First-principles data

DD-r2SCAN gives a S-on-N substitution in β-Si3N4 (3-fold Si-coordinated N site, mean distance 1.74 Å, total magnetic moment 0 μB for q = -1 and 1 μB for q = -2, metastable configuration for q = -1) (remark: it has rearranged away from the named sites; one charge is never the lowest (negative U); from an extrapolated curve; such barriers missed their lab check, and real ones can be far lower) a classical electron capture barrier at charge -1 from the configuration coordinate diagram of 0.14 eV.

DFT (r2SCAN) gives a missing C atom next to a F-on-C substitution in 4H-SiC (4H polytype, charge +3, C1 symmetry, atom: the defect's F, with 2 Si as neighbours) an on-site force constant along the stiffest axis (all other atoms fixed) of 6.82 eV/Å², a second-largest eigenvalue of the single-atom Hessian (all other atoms frozen) of 4.67 eV/Å² and a self-force constant along the softest principal axis with the rest of the lattice frozen of 2.87 eV/Å².

RPBE on r2SCAN geometries predicts that a Na substitutional in Mo (Im-3m, #229) (remark: not checked against measurements) has a dissolution energy of Na, referenced to bulk Na of 3.25 eV.

DFT-PBEsol predicts that In-doped tetragonal (P42/nmc) HfO2 with In on 6.25% of cation sites and compensating vacancies on 1.56% of O sites (fully relaxed Hf30In2O63 supercell, one special quasi-random structure) (remark: not checked against measurements; the tetragonal cell is distorted, and is tetragonal only on average) has a shortest cell edge in the pseudocubic setting of 5.056 Å, an intermediate pseudo-cubic cell parameter of 5.080 Å and a longest edge of the pseudocubic cell of 5.174 Å.

harmonic transition-state theory on RPBE//rev-vdW-DF2 gives the elementary step CH3CHCH2* + O* → CH2CHCH2* + OH* on Cu(111) (remark: a lower minimum lies just before the saddle) a log10 of the forward rate constant in site⁻¹ s⁻¹ at 200 °C and unit coverages of 9.1, a log10 of the forward rate constant in site⁻¹ s⁻¹ at 300 °C and unit coverages of 9.6 and a log10 of the forward rate constant in site⁻¹ s⁻¹ at 400 °C and unit coverages of 10.0.

LAK ΔSCF on r2SCAN geometries predicts that an O atom (bonded to 2 Si at 1.62 Å with an angle of 128°; 4.3 Å into the amorphous SiO2 from the electrode's outer plane) in a stack of amorphous HfO2/amorphous SiO2 stack sandwiched between TiN(001) electrodes with 1.7 additional oxygen atoms/nm² (remark: atoms' shifts narrowly missed their lab check; one small model of the interface; the shift's zero is unsure by a few tenths of an eV; includes this model's interface dipole) has an O 1s XPS chemical shift referenced to the average binding energy of amorphous HfO2 sites 3 to 5.5 Å from the metal of 1.26 eV.

ωB97M-V/SMD//B3LYP-D4 predicts that aqueous-phase Si–N bond scission by HF + H3O⁺ in the SiCN model cluster Si(NH2)3-NHCH3 (3 additional explicit water molecules, 1 M preassociated etchant, associative pathway) (remark: this method missed its lab check) has a Gibbs free energy of the reactant complex relative to the separated reactants at 25 °C of -55.4 kJ mol⁻¹, a Gibbs free energy of the first transition state (Si-O bond formation) relative to the separated reactants at 25 °C of -42.4 kJ mol⁻¹, a Gibbs free energy of the first intermediate (adduct) relative to the separated reactants at 25 °C of -84.4 kJ mol⁻¹, a Gibbs free energy change from the isolated reactants to the second transition state (involving 3 H transfers) at 25 °C of -69.4 kJ mol⁻¹, a Gibbs energy ΔG of the 2nd intermediate (addition complex) relative to the infinitely separated reactants at 25 °C of -107.0 kJ mol⁻¹ and a TS3 Gibbs energy vs. free reactants (2 H transfers, 25 °C) of -92.7 kJ mol⁻¹.

HSE06 on r2SCAN geometries predicts that an In atom (bonded to 4 O; 3.50 Å from the defect) at interstitial H (charge -1; as H on metal; nearest metals In at 1.9 Å, In at 1.9 Å, In at 2.9 Å, Zn at 3.3 Å and Ga at 3.4 Å) in amorphous In-Ga-Zn oxide (In:Ga:Zn = 2:1:1) (remark: such values missed their lab check, which had only other elements; a learned potential made the glass; usually not the lowest form at this charge) has a QCC C_Q for In-115 of -340 MHz.

r2SCAN+rVV10 gives AlMe2(OiPr) adsorbed on amorphous HfO2 with 6.7 OH per nm² (molecular adsorption, coverage 0.84 nm⁻²) (remark: one small patch, and a learned potential made the glass) a shortest bond length between an O atom of the adsorbate and an Hf atom of the surface of 2.23 Å, a shortest bond length between an Al atom of the adsorbate and an O atom of the surface of 1.86 Å, a largest change in aluminum-oxygen bond length on adsorption of 0.127 Å, a largest change in aluminum-carbon bond length on adsorption of 0.023 Å and a largest change in carbon-oxygen bond length on adsorption of 0.013 Å.

optB88-vdW//rev-vdW-DF2 gives the reaction Al(CH3)F* → AlF* + CH3* on Al-terminated Al3Ta(110) (remark: this method puts whole depositions too far uphill) a reaction energy E_rxn, non-interacting separate adsorbates of 0.83 eV.

PBE0-D3(BJ) gives gaseous GeCl2(OH)2 a dipole moment of 0.70 D, a HOMO energy, E_HOMO of -9.41 eV, a theoretical HOMO–LUMO gap of 7.90 eV, an E_ZPE of 80.0 kJ mol⁻¹, a S⦵(298 K) of 370 J/(mol K) and a harmonic wavenumber of the strongest infrared band of 3897 cm^-1.

r2SCAN+rVV10 predicts that an O atom (in Cl3H2HfO3Sn; bonded to H, Sn and Hf) of the adsorbed product of the step Sn-O-H* + HfCl4 → Sn-O-HfCl3* + HCl (earlier: SnCl4 binds at O-H and loses Cl as HCl, then H2O replaces the grafted group's Cl with OH, releasing HCl (three times)) on silanol-terminated SiO2 (α-cristobalite, (101) face) with 4.9 single ≡Si–OH sites per nm² (coverage 0.61 × 10¹⁴ cm⁻²) (remark: the product may have lower forms) has a length of the O–H bond of 0.96 Å, a length of the O–Sn bond of 2.08 Å, a length of the O–Hf bond of 2.19 Å and a height above the topmost non-hydrogen atom of the adsorbate-free surface of 2.4 Å.

r2SCAN+rVV10 predicts that one H2O molecule in a-TiO2 (single-cell bottleneck in a ring containing 5 titanium and 5 oxygen atoms, center-to-nearest-atom distance 1.4 Å in the pristine glass, closest approach 1.41 Å between H and O) (remark: not checked against measurements; a learned potential made the glass; bonds of the glass change; for the intact gas, which may also react with the glass) has a percolation barrier for permeation through the glass, measured from the free gas of 0.79 eV, an E_a for diffusion (highest transition state on the easiest route through the glass vs. the most stable site) of 1.58 eV and a change in the permeation barrier due to zero-point motion of 0.09 eV.

r2SCAN+rVV10 gives anatase TiO2:Ba,Ta (1 Ba and 2 Ta at Ti sites, 16-formula-unit cell) (most stable arrangement identified, P1 cell fully relaxed at 0 GPa) (remark: not checked against measurements) a fractional contribution of oxygen to the valence band edge of 0.95 and a normalized projection of the CBM onto Ti atoms of 0.94.

LAK on r2SCAN geometries predicts that F-43m 3C-SiC with 0.926% P occupancy of the C site (4.5×10²⁰ cm⁻³) (neutral dopants in a periodic supercell, undoped r2SCAN lattice parameters, without SOC) (remark: not checked against measurements) has an E_F − E_C (undoped host with the same number of electrons in jellium) of 0.296 eV.

r2SCAN+rVV10 gives the reaction [C2H3O2]* + AlMe3 → Me* + [C2H3O2]AlMe2* (AlMe3 = trimethylaluminium) at a full inhibitor layer of acetic acid (bound by AcOH → C2H3O2* + ½ H2; 7.4 per nm²), less one molecule per cell, on bare W(110) surface (simulation cell cross-section 1.48 nm²) (remark: not checked against measurements; from a constrained structure, not a true saddle) a transition-state level, with the zero of energy at the separated reactants of 2.16 eV and an activation barrier relative to the adsorbed state of 2.60 eV.

DD-r2SCAN + one-dimensional multiphonon theory with HSE06 coupling gives the Nb interstitial in c-Si (M_tot = 3 μ_B at q = +2, M_tot = 2 μ_B at q = +1) (remark: such values missed their lab check badly, and real capture can be far faster) a direct multiphonon-emission cross section for valence-band hole capture at 300 K, q = +1 of 1.3e-17 cm².

PBE0-D3(BJ)//ωB97X-D3(BJ) predicts that gaseous GeH3(OtBu) (name: (tert-butoxy)germane) (remark: not checked against measurements; the ion is at best metastable) has an EA_adiab of -0.57 eV and a vertical detachment energy of the anion of 1.21 eV.

transition-state theory on RPBE gives a single Ru adatom at a close-packed step of fcc Co(100) (remark: the same calculation in r2SCAN+rVV10 missed its lab check on barriers; the adatom is metastable, as it's lower once it enters or rearranges the surface; the prefactor is assumed, and may be tenfold off) a Γ_ex per path for step descent at 25 °C of 1.5 s⁻¹, a Γ_ex per path for step descent at 100 °C of 430 s⁻¹, a Γ_ex per path for step descent at 250 °C of 280000 s⁻¹ and a Γ_ex per path for step descent at 400 °C of 9.9e+06 s⁻¹.

LAK on r2SCAN geometries gives an O atom (bonded to 1 In, 1 Ga and 1 Zn; 3.41 Å from the defect) at an O vacancy (charge 0; the missing O was bonded to 1 In, 2 Ga and 1 Zn; nearest metals In at 1.6 Å, Zn at 2.0 Å, Ga at 2.3 Å, Ga at 2.5 Å and Ga at 2.8 Å) in amorphous InGaZnO4 (remark: such values missed their lab check; a learned potential made the glass) a nuclear quadrupole coupling constant C_Q of ¹⁷O of 4.84 MHz.

ωB97M-V//ωB97X-D3(BJ) predicts that the gas-phase dissociation ScCl3(SMe2) → ScCl3 + Me2S (remark: not checked against measurements) has a D_0 of 1.33 eV.

ωB97M-V//ωB97X-D3(BJ) predicts that electron-impact ion-pair formation from gas-phase Si(SiH3)Cl2 giving Si(SiH3)Cl⁺ and Cl⁻ (remark: not checked against measurements) has a thermochemical threshold at 0 K of 8.02 eV.

r2SCAN+rVV10 gives adsorbed ZrBr4 on hydroxylated alpha-Al2O3(0001), 15.3 bridging OH/nm² (molecular adsorption, coverage 0.73 nm⁻²) (remark: not checked against measurements) an adsorption energy E_ads (negative = exothermic) of -2.75 eV.

DFT-PBEsol gives a perovskite cell of 8 SrZrO3 units with 4 of its strontium atoms replaced by calcium (one quasirandom cell at its zero-stress lattice parameters, Pm space group, pseudocubic axes ordered a ≤ b ≤ c) (remark: not checked against measurements) a cell length a of 4.037 Å, a cell length b of 4.042 Å, a lattice parameter c of 4.050 Å and a formula unit volume V_fu of 66.07 Å³.